Computed values

* MnAlSi (space group I4mm), (001) surface, ending in Al over Mn: r2SCAN meta-GGA work function 3.04 eV
* β-Ga2O3 (space group C2/m), Ca on Ga's site next to Si on Ga's site: r2SCAN meta-GGA transition level above valence band (+1/0) -0.09 eV
* wurtzite aluminum nitride, Ge–B complex (GeAl–BAl): HSE06 hybrid DFT binding energy (positive if they attract) (Fermi level at the valence band's top) -0.46 eV, binding energy (positive if they attract) (Fermi level at mid-gap) 0.08 eV, binding energy (positive if they attract) (Fermi level at the conduction band's bottom) 0.67 eV, binding energy (positive if they attract) (between neutral defects) 0.43 eV
* corundum-type Mg4Nb2O9, substitutional Al impurity at the Mg site (AlMg), 4d position, fractional coordinates 1/3, 2/3, 0.31, growth conditions that best promote this defect: r2SCAN with HSE06 band edges (remark: further charges may be stable) formation energy with Fermi level in mid gap -0.77 eV
* Au2(SeO3)2(SeO4) (space group Cmc2_1), (010) face, terminated by Au2Se2O4 over Se, from the bulk band edges: r2SCAN+rVV10 ionization potential 7.51 eV
* monoclinic ZrO2 (space group P21/c), N on O's site next to interstitial H: r2SCAN meta-GGA (remark: N_O–H_i(+5) may not be converged) binding energy (positive if they attract) (N_O(+4) + H_i(+1) → N_O–H_i(+5)) -0.45 eV
* Al4SbAs3 (space group P-43m), substitutional Ho impurity at the Al site (HoAl), growth conditions most conducive to defect formation: r2SCAN+rVV10 with HSE06 band edges formation energy with Fermi level in mid gap 2.04 eV
* rutile MgF2 (space group P42/mnm), (110) surface, ending in F over Mg2F2: r2SCAN meta-GGA outer atoms move out from slab middle (F) 0.02 Å
* cadmium oxide (space group I4/mcm), Cd/O site exchange, charge: 0: r2SCAN meta-GGA energy to exchange two nearby atoms 7.33 eV
* cubic Sc2O3 (space group Ia-3), O vacancy: r2SCAN with HSE06 band edges transition level above valence band (+2/+1) 3.25 eV, transition level below conduction band (+2/+1) 2.44 eV, transition level above valence band (+1/0) 4.10 eV, transition level below conduction band (+1/0) 1.60 eV, transition level above valence band (0/-1) 5.21 eV, transition level below conduction band (0/-1) 0.49 eV
* Ba2YbSbO6 (space group Fm-3m), (110) face, terminated by 2 O over Ba2YbSbO2: r2SCAN meta-GGA moment within spheres of topmost atoms (Yb) 0.83 μB
* Cs2MnSnTe4 (space group Fddd), (011) face, terminated by Cs over Te: r2SCAN+rVV10 surface energy 0.19 J/m²
* rubidium phosphate (space group Pnma), (100) face, terminated by O over 2 Rb, from the bulk band edges: HSE06 hybrid DFT electron affinity 0.47 eV
* Cu4Ga3AlSe8 (space group P1), (001) face, terminated by Cu over Se, Cu, Se, Ga, Se, Ga, Se, Cu, Se, Cu, Se and Al, from the bulk band edges: HSE06 hybrid DFT ionization potential 5.59 eV
* GeSiO4 (space group I-4), (112) surface, ending in O over GeSi, from the bulk band edges: r2SCAN meta-GGA electron affinity 3.35 eV
* Ag2HgGeSeS3 (space group Cm), S vacancy defect (VS), at (0.37, 0.28, 0.25) on the 4b Wyckoff position: r2SCAN with HSE06 band edges (remark: further charges may be stable) transition level above valence band (+2/0) 0.52 eV, transition level below conduction band (+2/0) 0.53 eV
* CaCdSn2Se4 (space group P2/m), substitutional Dy impurity at the Ca site (DyCa): r2SCAN+rVV10 with HSE06 band edges (remark: 4f levels left out) transition level above valence band (+1/0) 0.27 eV, transition level below conduction band (+1/0) 0.00 eV
* BaZnSnS4 (space group Fdd2), Zn vacancy defect (VZn), at (0.07, 0.13, 0.21) on the 16b Wyckoff position: r2SCAN+rVV10 with HSE06 band edges (remark: further charges may be stable) unpaired electrons (charge +2) 0.00, unpaired electrons (charge 0) 0.00, unpaired electrons (charge -1) 1, unpaired electrons (charge -2) 0.00
* LiTlNd2Mo4O16 (space group C2/c), Li on Nd's site: r2SCAN with HSE06 band edges (remark: further charges may be stable) unpaired electrons outside 4f shells (charge -1) 1, unpaired electrons outside 4f shells (charge -2) 0.00
* BaZn5 (space group Cmcm), (110) face, terminated by Zn over Zn: r2SCAN meta-GGA work function 3.64 eV
* AgAlSiSe4 (space group I-4), Si vacancy defect (VSi): r2SCAN+rVV10 with HSE06 band edges (remark: further charges may be stable) unpaired electrons (charge -4) 0.00
* pyrite-type PtP2 (space group Pa-3), interstitial H: r2SCAN with HSE06 band edges transition level above valence band (+1/-1) 0.98 eV, transition level below conduction band (+1/-1) 0.70 eV
* theta-Al2O3 (space group C2/m), Si on Al's site next to Si on Al's site: r2SCAN meta-GGA transition level above valence band (+2/0) 4.44 eV, transition level above valence band (0/-2) 5.48 eV
* Ca2HfO4 (space group Pbam), substitutional Nb impurity at the Hf site (NbHf): r2SCAN with HSE06 band edges emission width at 300 K (hole capture at charge 0) 0.73 eV
* HfNb3O6 (space group R-3), (10-11) face, terminated by O over O and HfNb, from the bulk band edges: HSE06 hybrid DFT ionization potential 4.69 eV
* brownmillerite-type Ca2FeGaO5, (100) face, terminated by 2 O over O: r2SCAN+U surface energy 1.26 J/m²
* indium gallium zinc oxide (space group Cmcm), hole self-trapping: r2SCAN meta-GGA trapping energy 0.54 eV, level above valence band 1.59 eV, distortion energy 1.05 eV
* ScZrAl2 (space group P4/mmm), (001) surface, ending in Sc over Al: r2SCAN meta-GGA work function 3.82 eV
* orthorhombic beryllium silicon nitride, N vacancy defect (VN), Wyckoff position 4a at (0.08, 0.62, 0.37), chemical potentials most favourable to the defect: r2SCAN with HSE06 band edges formation energy with Fermi level in mid gap 2.35 eV
* Y5Ir2In4 (space group Pbam), (110) face, terminated by In over Y and, on the other side, terminated by 2 In over YIr: r2SCAN meta-GGA mean surface energy 1.23 J/m², mean tensile surface stress averaged over directions 0.6 N/m
* yttrium scandate (space group Ibca): r2SCAN with HSE06 band edges (remark: only lower bounds) n type limit below conduction band -0.03 eV
* alpha-zinc pyrovanadate (space group C2/c), substitutional N impurity at the O site (N_O), 8f site at (0.22, 0.27, 0.36): r2SCAN with HSE06 band edges transition level above valence band (+1/0) 1.04 eV, transition level below conduction band (+1/0) 3.00 eV, transition level above valence band (0/-1) 1.93 eV, transition level below conduction band (0/-1) 2.11 eV